Calculated properties

VRhSb [F-43m, #216], at 2.5 gigapascals
functional: r2SCAN
remark: without LO-TO splitting
highest zone-center phonon: 222 cm-1